Calculated properties

crystal, symmetry, case, theory, remark, result, experiment
BeAg₂SnTe₄, "Fmm2, No. 42", -, GGA-PBEsol, -, density of states within about 0.4 eV of the Fermi level 0.266 states/eV per atom, -
Sn₅Se₇, "C2/m, No. 12", -, PET-OMat-S (machine-learned potential), -, volume 28.2 Å³/atom, -
LiCuGa₂Te₄, "I-42m, No. 121", -, HSE, -, calculated smallest direct gap 1.034 eV, -
Cu₂CdGeS₃Te, "Cm, No. 8", -, r2SCAN0, -, calculated smallest direct gap 2.150 eV, -
CaAg₆Ge₂, "P4/mmm, No. 123", -, r²SCAN, -, lattice constant a 4.352 Å; lattice constant c 9.070 Å; density 8.048 g/cm³; mean distance to the nearest neighbour 2.705 Å; shortest distance from Ag to its first shell of neighbours 2.617 Å; longest distance from Ag to its first shell of neighbours 3.329 Å, -
r-BN, R3m, +4.5% shear strain between [1-100] and [11-20], HSE06+BSE, -, binding energy of the lowest direct exciton 0.857 eV; energy of the lowest bright exciton 5.150 eV; refractive index at 589 nm with excitons 2.203, "unstrained BN (hexagonal, P63/mmc): exciton binding energy 130 meV; unstrained BN (phase not stated): refractive index 2.07 (at 1.22e+06 nm, millimetre-wave)"
Mg₂SOCl₂, "C2, No. 5", -, DFT-LDA, doubtful, hole mass (harmonic mean over directions) 1.211 m_e, -
Cr₂ZnC, "R-3m, No. 166", -, r²SCAN, -, formation energy 0.10 eV/atom, -